* Fe₂PVO₇, slab cut parallel to the (010) plane, ~8 Å thick ({11-20} of the parent hexagonal lattice), outermost O replaced by S: HISS magnetization M 0.73 μB/atom
* BaAl2Te4 (P4/nbm), (100) surface, 4.2 Å film: HISS computed lowest direct bandgap 3.185 eV
* ordered Cd₀.₆Zn₀.₄Se₀.₄Te₀.₆ (Imm2), (1 0 0) facet, film 8.7 angstroms in thickness: HISS computed band gap 2.43 eV
* Mg₄NiCu (P4/mcc), (1 0 1) facet, film 6.0 angstroms in thickness: r2SCAN+rVV10 electron work function 3.81 eV
* CaRuSn (P4/nmm), (1 0 0) facet, film 11.3 angstroms in thickness: DFT-LDA (remark: doubtful: it includes the strain energy of another functional's geometry) surface energy 1.36 J m⁻²
* NiNbO₄ (I4₁md): MACE-MPA-0 (machine-learned potential) (remark: without LO-TO splitting) ω_max(Γ) 754 cm^-1
* Al4InGaP4As2 (Cm): HSE06 hybrid DFT cell volume per atom 22.0 A^3/atom
* ZrMnP (Pnma), substitutional Hf impurity at the Zr site, dopant: Hf, 25%: DFT (PBEsol) average DOS within approximately ±0.4 eV of the Fermi level 0.542 states/eV per atom, spin polarization near the Fermi level -22.65 %, total spin moment ms of the cell 7.399 μB, highest spin moment of any atom 1.881 μB
* CsSnSb (P6₃mc), substitutional Bi impurity at the Sb site, substitution level 1/8: HSE06 hybrid DFT computed max. energy gap near EF 0.473 eV, computed electronic gap between occupied and empty levels 0.473 eV
* Ti5Pd (P4/mmm), (110) surface, 4.1 Å film: HSE06 hybrid DFT electron work function 3.96 eV
* CaMgP (I4/mmm), substitutional Pb impurity at the Mg site, substitution level 1/10: HSEsol computed electronic gap between occupied and empty levels 0.019 eV
* YPt₂Ge₂ (Cmme): HSE06 hybrid DFT average DOS within approximately ±0.4 eV of the Fermi level 0.424 states/eV per atom
* ordered In₀.₃Ga₀.₅Al₀.₂As₀.₂Sb₀.₈ (Pm): r2SCAN meta-GGA cell volume per atom 29.6 A^3/atom
* La3Pt2Ge4 (C2/m), (010) surface, 6.5 Å film: HSE12s (remark: doubtful: it includes the strain energy of another functional's geometry) surface energy 1.22 J m⁻²
* ordered TaSi₁.₅Ge₀.₅ (Amm2): PET-OMat-S (machine-learned potential) cell volume per atom 15.2 A^3/atom
* In₅GaSe₃S₃ (Cm), 2D sheet, 2-layer-thick film: rVV10 cleaving energy 0.33 J m⁻²
* Cr₂Si₂O₇ (C2/m), substitutional Sn impurity at the Cr site, substitution level 1/6: HSE06 hybrid DFT (remark: not the ground state) computed max. energy gap near EF 1.561 eV, computed electronic gap between occupied and empty levels 1.235 eV, total spin moment ms of the cell 14 μB, highest spin moment of any atom 2.614 μB
* Ti₂Al₅ (C2/m), (1 0 0) facet, film 11.3 angstroms in thickness: r2SCAN-L electron work function 3.69 eV
* ScZr4Cu (P4/mmm), (101) surface, 12.3 Å film: r2SCAN meta-GGA electron work function 3.31 eV
* ordered Hf₀.₅Zr₀.₅SeTe (P3̄m1): r2SCAN+D3(BJ) average DOS within approximately ±0.4 eV of the Fermi level 0.151 states/eV per atom
* UFeSi (Pnma): DFT (PBEsol) average DOS within approximately ±0.4 eV of the Fermi level 1.560 states/eV per atom
* Pd2Ni (I4/mmm), (100) surface, 6.8 Å film: MEAM (force field) surface energy 1.74 J m⁻²
* La₂Rh₃PtP₄ (C222), substitutional Au impurity at the Rh site (4-fold site), substitution level 1/9: optB88-vdW (remark: doubtful: it includes the strain energy of another functional's geometry) energy of substitution 0.63 eV
* SnGe₃Si₁₀ (R3m), neutral antisite Sn on the Si sublattice (site 9 of 10), calculated in a cell of 42 atoms: GFN1-xTB (tight binding) average DOS within approximately ±0.4 eV of the Fermi level 0.103 states/eV per atom